| Formula | Symmetry | Method | Direct contribution to the absorption coefficient at 589 nm [per μm] | Ideal solar cell efficiency for a 0.5 μm thick absorber with direct absorption only [%] |
|---|---|---|---|---|
| Rb2NaIrO6 | Fm-3m | r²SCAN shifted to the HSE06 gap | 3.6 | 24.6 |
| Cs$_2$AgAmBr$_6$ | Fm-3m, #225 | r²SCAN+rVV10 shifted to the HSE06 gap | 0.57 | 18.1 |
| Lu$_2$Ru$_2$O$_7$ | Fd-3m, #227 | r²SCAN shifted to the HSE06 gap | 9.2 | 21.2 |
| Th3P4 | I-43d | r²SCAN shifted to the HSE06 gap | 41 | 18.6 |
| Cs$_2$TlCoF$_6$ | Immm, #71 | r²SCAN+U shifted to the HSE06 gap | 0.00 | 8.7 |
| Li$_2$CuSb | F-43m, #216 | r²SCAN shifted to the HSE06 gap | 15 | 10.0 |
| Ca$_8$N$_4$Se | F-43m, #216 | r²SCAN shifted to the HSE06 gap | 33 | 32.6 |
| SrCaAuP | F-43m, #216 | r²SCAN shifted to the HSE06 gap | 37 | 22.3 |
| LiYNiGe | F-43m, #216 | r²SCAN shifted to the HSE06 gap | 60 | 17.4 |
| KSrHgBi | F-43m, #216 | r²SCAN shifted to the HSE06 gap with spin–orbit coupling | 74 | 17.2 |
| ScUF$_6$ | Fm-3m, #225 | r²SCAN+U shifted to the HSE06 gap | 0.00 | 7.9 |
| La$_2$ZnSe$_4$ | Fd-3m, #227 | r²SCAN+rVV10 shifted to the HSE06 gap | 1.4 | 17.9 |
| Sr$_3$BiI$_3$ | Pm-3m, #221 | r²SCAN+rVV10 shifted to the HSE06 gap | 6.1 | 25.5 |
| Sr$_4$Bi$_6$O$_{19}$ | I23, #197 | r²SCAN shifted to the HSE06 gap | 0.36 | 12.2 |
| rock-salt CdO | - | r²SCAN shifted to the HSE06 gap | 0.00 | 4.8 |
| RhPSe | P2$_1$3, #198 | r²SCAN shifted to the HSE06 gap | 0.00 | 17.2 |
| CsHg4I | F-43m | r²SCAN shifted to the HSE06 gap with spin–orbit coupling | 21 | 13.9 |
| Fr$_2$AgBiI$_6$ | Fm-3m, #225 | r²SCAN shifted to the HSE06 gap with spin–orbit coupling | 22 | 13.6 |
| Rb$_2$KMnH$_6$ | Fm-3m, #225 | r²SCAN shifted to the HSE06 gap | 0.00 | 4.8 |
| Rb$_2$NiPdCl$_6$ | Fm-3m, #225 | r²SCAN+U shifted to the HSE06 gap | 0.00 | 4.2 |
| spinel MnSc$_2$Se$_4$ | - | r²SCAN shifted to the HSE06 gap | 0.41 | 13.7 |
| ullmannite-type IrSbS | - | r²SCAN shifted to the HSE06 gap | 0.00 | 14.7 |
| Tl2CuCrBr6 | Fm-3m | r²SCAN+U+rVV10 shifted to the HSE06 gap | 50 | 16.0 |
| Bi$_{12}$RuO$_{20}$ | I23, #197 | r²SCAN shifted to the HSE06 gap with spin–orbit coupling | 11 | 25.8 |
| Cs$_2$LiAmBr$_6$ | Fm-3m, #225 | r²SCAN+rVV10 shifted to the HSE06 gap | 0.00 | 7.9 |
| TiNiSi | F-43m | r²SCAN shifted to the HSE06 gap | 60 | 12.7 |
| BaSrHgSn | F-43m, #216 | r²SCAN shifted to the HSE06 gap with spin–orbit coupling | 64 | 2.4 |
| CePtBi | F-43m, #216 | r²SCAN+rVV10 shifted to the HSE06 gap | 54 | 0.1 |
| Ba2InRuO6 | Fm-3m | r²SCAN shifted to the HSE06 gap | 0.00 | 5.2 |
| ZrS2 | Fd-3m | r²SCAN shifted to the HSE06 gap | 3.4 | 27.4 |
| Ag3NbSe4 | P-43m | r²SCAN+rVV10 shifted to the HSE06 gap | 0.00 | 7.9 |
| ordered Ga$_{0.25}$Al$_{0.75}$Sb | P-43m, #215 | r²SCAN+rVV10 shifted to the HSE06 gap | 1.7 | 20.5 |